DFT results

Formula; Symmetry; Case; Functional; Remark; Result
Ta₄NbV₃Fe₄; P2/m; -; vdW-DF2; -; density of states within about 0.4 eV of the Fermi energy 1.293 states/eV per atom
Hf₃Ta₄TiSi₄; Amm2; under biaxial strain of -2% in the (001) plane; r²SCAN; -; "density of states within about 0.4 eV of the Fermi energy 0.501 states/eV per atom; total energy per atom referenced to zero strain 16.57 meV/atom; mean in-plane stress σ_∥ (positive = tensile) -8.240 GPa"
BaCoNi₃O₈; R3̄m; -; HSE; -; "density of states within about 0.4 eV of the Fermi energy 0.200 states/eV per atom; spin polarisation near the Fermi level 100 %; maximum site-projected spin moment 0.463 μB"
Mo₆Pt₇; R3̄m; in the unit cell of Ta₆Pt₇; r²SCAN; -; density of states within about 0.4 eV of the Fermi energy 0.882 states/eV per atom
Nb8Co4SnSb3; Cm; -3.6% biaxial strain in the (100) plane, other dimensions held; BEEF-vdW; -; density of states within about 0.4 eV of the Fermi energy 0.895 states/eV per atom
TiMo₃SSe₇; Pm; -; rev-vdW-DF2; -; density of states within about 0.4 eV of the Fermi energy 0.412 states/eV per atom
Ti3SnSe3Te5; P3m1; on the lattice of Ti3VSe3Te5; HSE; -; density of states within about 0.4 eV of the Fermi energy 0.245 states/eV per atom
CaTi₂O₄; Cmcm; -; SCAN+rVV10; -; density of states within about 0.4 eV of the Fermi energy 0.419 states/eV per atom
Pt2Ni3TiAl6; Amm2; +2.25% uniaxial strain along [100], other dimensions held; DFT-LDA; doubtful: the average over energy may be far from the value at the Fermi level itself, and can even change the other way; density of states within about 0.4 eV of the Fermi energy 0.480 states/eV per atom
SrCu₄Sn₂; I4/mcm; under biaxial strain of +1.2% in the (001) plane; r²SCAN; -; "density of states within about 0.4 eV of the Fermi energy 0.288 states/eV per atom; mean in-plane stress σ_∥ (positive = tensile) 1.800 GPa"
Nb₂CrFe₃; P6₃/mmc; +2.4% [0001] uniaxial strain; GGA-PBEsol; -; "density of states within about 0.4 eV of the Fermi energy 1.351 states/eV per atom; spin polarisation near the Fermi level -11.58 %; maximum site-projected spin moment 0.831 μB; total energy per atom referenced to zero strain 6.343 meV/atom; uniaxial normal stress (compression negative) 6.628 GPa"
zirconium; Fm3̄m; -; PBEsol+SOC; -; density of states within about 0.4 eV of the Fermi energy 1.423 states/eV per atom
ZrTi₅S₈; Cmmm; -1.5% [001] uniaxial strain; BEEF-vdW; -; density of states within about 0.4 eV of the Fermi energy 0.772 states/eV per atom
Ta₄V₆GeSi; P3̄m1; -; GGA-PBEsol; -; density of states within about 0.4 eV of the Fermi energy 1.019 states/eV per atom
PdGa₅; I4/mcm; -; GGA-PBEsol; -; density of states within about 0.4 eV of the Fermi energy 0.261 states/eV per atom
CoFeBi2O8; Cmmm; +1.5% biaxial strain in the (100) plane; WC; -; "density of states within about 0.4 eV of the Fermi energy 0.451 states/eV per atom; spin polarisation near the Fermi level -51.33 %"
ScMo₂AlIn₃; Fmm2; -; r2SCAN-L; -; density of states within about 0.4 eV of the Fermi energy 0.566 states/eV per atom
Ba₆Re₂N₆O; R3̄; under biaxial strain of -1.6% in the (0001) plane; HSE; -; "density of states within about 0.4 eV of the Fermi energy 0.356 states/eV per atom; maximum site-projected spin moment 0.096 μB"
FeIr₃; Pm3̄m; +2.25% biaxial strain in (111), no Poisson relaxation; r²SCAN; -; "density of states within about 0.4 eV of the Fermi energy 0.948 states/eV per atom; maximum site-projected spin moment 3.215 μB"
Fe₄PdPtB₄; P4/m; without spin polarization; WC; -; density of states within about 0.4 eV of the Fermi energy 1.157 states/eV per atom
LuTi₃N₄; P6₃/mmc; -; BEEF-vdW; -; density of states within about 0.4 eV of the Fermi energy 0.372 states/eV per atom
MoAl5; P321; -; HSE; -; density of states within about 0.4 eV of the Fermi energy 0.183 states/eV per atom
Hf₄NbWN₆; Amm2; -; rev-vdW-DF2; -; density of states within about 0.4 eV of the Fermi energy 0.319 states/eV per atom
NbCu₆Al₅; Cmmm; -; HSE; -; density of states within about 0.4 eV of the Fermi energy 0.294 states/eV per atom